First-principles data

When an O vacancy with 2 H added, near the interface between amorphous HfO2 and the amorphous SiO2 beneath it (model 2) (1.0 Å into the amorphous HfO2 from interface 1) is calculated with HISS (remark: one site in one model; the same calculation in HSE06 missed its lab check), the Et − Ev (+2/0), a-HfO2 is 3.84 eV.